First-principles data

When an O atom (bonded to 2 In, 1 Ga and 1 Zn; 2.83 Å from the defect) at interstitial H (charge -1; as H on metal; nearest metals In at 1.9 Å, In at 1.9 Å, Ga at 2.8 Å, Ga at 2.8 Å and Zn at 3.2 Å) in amorphous InGaZnO4 is calculated with HSE06 on r²SCAN geometries (remark: such values missed their lab check; a learned potential made the glass; usually not the lowest form at this charge; includes a lasting rearrangement of the glass), the ¹⁷O C_Q is 3.57 MHz.